Simulation summary

Compound, Symmetry, Functional, Remark, Result, experiment
MnTiN, "P4/nmm, tetragonal", r2SCAN, -, largest site-resolved magnetic moment 3.84 Bohr magnetons; μ0M 0.00 T; Fermi-level spin polarization magnitude 0.00 %; energy by which FM order is favored over the best competing order -213 meV per magnetic atom, -
V2MnCo3Si2, "Pn-3m, cubic", r2SCAN, -, largest site-resolved magnetic moment 1.14 Bohr magnetons; μ0M 0.52 T; Fermi-level spin polarization magnitude 100 %, -
Mg3RuO5, Cmc21, r2SCAN, the magnetic order is undecided, largest site-resolved magnetic moment 1.12 Bohr magnetons; μ0M 0.26 T; energy by which FM order is favored over the best competing order 0.0 meV per magnetic atom, -
Ba4Mo2TcO12, "R-3m, rhombohedral", r2SCAN+U, -, largest site-resolved magnetic moment 1.59 Bohr magnetons; μ0M 0.00 T; energy by which FM order is favored over the best competing order -46 meV per magnetic atom, -
Mg3FeInN4, "P2_1/c, monoclinic", r2SCAN, -, largest site-resolved magnetic moment 3.22 Bohr magnetons; μ0M 0.00 T; energy by which FM order is favored over the best competing order -582.3 meV per magnetic atom, -
NaCr2OF5, "Pmc2_1, orthorhombic", r2SCAN+U, -, largest site-resolved magnetic moment 2.31 Bohr magnetons; μ0M 0.00 T; energy by which FM order is favored over the best competing order -52 meV per magnetic atom, -
FeInTh2PO5, P4/nmm, r2SCAN, -, largest site-resolved magnetic moment 2.44 Bohr magnetons; μ0M 0.00 T; Fermi-level spin polarization magnitude 0.00 %; energy by which FM order is favored over the best competing order -296 meV per magnetic atom, -
Mn7Se8, "C2/m, monoclinic", r2SCAN, the magnetic order is undecided, largest site-resolved magnetic moment 4.27 Bohr magnetons; μ0M 0.13 T; Fermi-level spin polarization magnitude 32 %; energy by which FM order is favored over the best competing order -70 meV per magnetic atom, -
SrTcO3, "Cmc2_1, orthorhombic", r2SCAN, -, largest site-resolved magnetic moment 1.50 Bohr magnetons; μ0M 0.00 T; energy by which FM order is favored over the best competing order -319 meV per magnetic atom, "SrTcO3 (orthorhombic perovskite, Pnma): ordered moment = 2.13 μB (for Tc, 4 K)"
Sr16Cu8O23, "P-1, triclinic", r2SCAN+U, -, largest site-resolved magnetic moment 0.54 Bohr magnetons; μ0M 0.00 T; energy by which FM order is favored over the best competing order -132 meV per magnetic atom, -
La2Yb2Te5, "P-4m2, tetragonal", r2SCAN+rVV10, the magnetic order is undecided, largest site-resolved magnetic moment 0.14 Bohr magnetons; μ0M 0.01 T; Fermi-level spin polarization magnitude 90 %, -
NaRuO2F2, "P-42_1m, tetragonal", r2SCAN, -, largest site-resolved magnetic moment 1.18 Bohr magnetons; μ0M 0.00 T; energy by which FM order is favored over the best competing order -224 meV per magnetic atom, -
Li4NbO5, "C2/c, monoclinic", r2SCAN, the magnetic order is undecided, largest site-resolved magnetic moment 0.76 Bohr magnetons; μ0M 0.13 T; energy by which FM order is favored over the best competing order 0.0 meV per magnetic atom, -
Sc2Co4H, R3m, r2SCAN, -, largest site-resolved magnetic moment 1.57 Bohr magnetons; μ0M 0.53 T; Fermi-level spin polarization magnitude 22 %; energy by which FM order is favored over the best competing order 43 meV per magnetic atom, -
brezinaite (Cr3S4), -, r2SCAN, -, largest site-resolved magnetic moment 3.19 Bohr magnetons; μ0M 0.00 T; energy by which FM order is favored over the best competing order -11 meV per magnetic atom, "ordered moment = 2.3 μB (monoclinic, for Cr, neutron diffraction)"
MnVO3-II, -, r2SCAN+U, -, largest site-resolved magnetic moment 4.14 Bohr magnetons; μ0M 0.00 T; energy by which FM order is favored over the best competing order -10 meV per magnetic atom, -
alpha-manganese(II) selenide, -, r2SCAN+rVV10, -, largest site-resolved magnetic moment 4.35 Bohr magnetons; μ0M 0.00 T; energy by which FM order is favored over the best competing order -100.3 meV per magnetic atom, -
Co2GaB, "Pmm2, orthorhombic", r2SCAN, -, largest site-resolved magnetic moment 1.29 Bohr magnetons; μ0M 0.03 T; Fermi-level spin polarization magnitude 2 %, -
Cr2TiGeSe6, "Fdd2, orthorhombic", r2SCAN, -, largest site-resolved magnetic moment 2.94 Bohr magnetons; μ0M 0.32 T; energy by which FM order is favored over the best competing order 17 meV per magnetic atom, -
BaRuO4, "I4_1/amd, tetragonal", r2SCAN, -, largest site-resolved magnetic moment 0.79 Bohr magnetons; μ0M 0.00 T; energy by which FM order is favored over the best competing order -21 meV per magnetic atom, -
Mg5VO6, "P4/mmm, tetragonal", r2SCAN+U, -, largest site-resolved magnetic moment 2.16 Bohr magnetons; μ0M 0.00 T; energy by which FM order is favored over the best competing order -211 meV per magnetic atom, -
RuNb2O7, C2221, r2SCAN+rVV10, -, largest site-resolved magnetic moment 1.01 Bohr magnetons; μ0M 0.00 T; energy by which FM order is favored over the best competing order -127 meV per magnetic atom, -
Fe8BeB15, "P1, triclinic", r2SCAN, the magnetic order is undecided, largest site-resolved magnetic moment 0.17 Bohr magnetons; μ0M 0.05 T; Fermi-level spin polarization magnitude 67 %; energy by which FM order is favored over the best competing order 3 meV per magnetic atom, -
CuVO3, Im-3, r2SCAN+U, -, largest site-resolved magnetic moment 0.71 Bohr magnetons; μ0M 0.00 T; Fermi-level spin polarization magnitude 100 %, -